Computed values

| Crystal | Space group | System | Method | Conduction band minimum below the vacuum level [eV] |
|---|---|---|---|---|
| vanadium cadmium bromide V2CdBr6 | - | free-standing 2D crystal | PBEsol | 3.57 |
| monoclinic Cd2P3I (010) surface | No. 15 | thickness t = 13.9 Å | HSE06 | 3.98 |
| TiSn2Pt2Se10 | C2/m | sheet, 1 layer | r2SCAN+D3(BJ) | 5.40 |
| orthorhombic strontium oxide SrO3 (100) surface | No. 41 | thickness t = 14.7 Å | r2SCAN | 1.48 |